When PdPtCd4MgZn (Fmm2) is calculated with r²SCAN (remark: doubtful: it includes the strain energy of another functional's geometry), the PdPtCd4Zn2–PdPtCd4Mg2 mixing energy (Pmm2 endmembers as reference) is -2.218 meV per atom.